Computed values

Al vacancy in the near-interface region of SiO2 on polar-face Al0.25Ga0.75N, 0.6 Å into the Al0.25Ga0.75N from interface 1, the metal face, (0001), of Al0.25Ga0.75N against SiO2, at a site bonded to 3 N + 1 O by TASK (remark: one site in one model; the same calculation in HSE06 missed its lab check) => Fermi level position above the Al0.25Ga0.75N VBM where the stable charge state changes between -1 and -2 1.42 eV, Fermi level position above the Al0.25Ga0.75N VBM where the stable charge state changes between -2 and -3 2.25 eV